[LDA] polar orthorhombic (Pca21) HfO2 with Sn on 6.25% of the cation sites, (001) film at 0% biaxial strain, one quasi-random Hf30Sn2O64 cell, uniform polarization reversal through the tetragonal structure (remark: not checked against measurements): polarization switching barrier = 81.2 meV per formula unit, reaction energy of polarization switching, E_final − E_initial, without dopant rearrangement = 0.6 meV per formula unit, switched charge density along c divided by two (Ps) = 55.6 μC cm⁻²